LDA predicts that Sn incorporated on the Al sublattice (Sn(Al)) in wurtzite AlAs [P63mc, hexagonal] (1 out of 24) (remark: doubtful: it includes the strain energy of another functional's geometry) has a substitution energy of 1.72 eV.
optB86b-vdW gives SnSi2Ge3 [I-4m2] (remark: doubtful: it includes the strain energy of another functional's geometry) a ΔHf of 0.08 eV atom⁻¹.